Calculated properties

compound, space group, case, method, remark, log10 of the solubility in O atoms per host atom (100 °C), log10 of the solubility in O atoms per host atom (400 °C), log10 of the solubility in O atoms per host atom (800 °C)
Ir, Fm-3m, "O trapped at a vacancy, vacancies in equilibrium, under 1 bar of O2, if no compound forms", DFT (r2SCAN), not checked against measurements, -29.4, -18.1, -12.7